Q: What does HSE06 give for an interstitial Ti atom in ordered Hf0.5Zr0.5O2 (space group P-1) (ordered alloy) (remark: a lower state may be missing; less sure for a partly filled d or f shell; a charge may not be stable; the carriers may be the host's own; the host's gap may be too narrow; this method missed its lab check)?
A: The transition level above valence band (-1/-2) is 5.32 eV and the transition level below conduction band (-1/-2) is 0.13 eV.

Q: What does DD-r2SCAN give for a B-vacancy complex in C (space group Fd-3m) (total magnetization (μB): 1 for q = -2, 0 for q = -3) (remark: the pair isn't bound at some charges; an unsure charge correction)?
A: The transition level above valence band (-2/-3) is 5.30 eV and the transition level below conduction band (-2/-3) is 0.29 eV.

Q: What does DD-r2SCAN give for a Mg-for-Si substitution complexed with Si on the C site in 4H-SiC (space group P6_3mc) (on the quasi-cubic site of C and the quasi-cubic site of Si, net spin 0 μB at charge 0 and 1 μB at charge -1)?
A: The transition level above valence band (0/-1) is 1.54 eV and the transition level below conduction band (0/-1) is 1.96 eV.

Q: What does DD-r2SCAN give for an Al-for-Hf substitution complexed with a Si-for-Hf substitution in ferroelectric orthorhombic HfO2 (most favourable atomic arrangement for each defect charge) (remark: not checked against measurements)?
A: The transition level above valence band (-1/-3) is 5.71 eV, the pressure coefficient of the transition level's height above the valence band (-1/-3) is 26 meV/GPa and the pressure coefficient of the transition level's depth below the conduction band (-1/-3) is -14 meV/GPa.